First-principles data

* V2W [#194], (10-10)-oriented surface, 8.5 Å film: r²SCAN work function 4.5 eV
* Y6AlSb2 [#189], (10-10)-oriented surface, 7.1 Å film: HSEsol work function 3.1 eV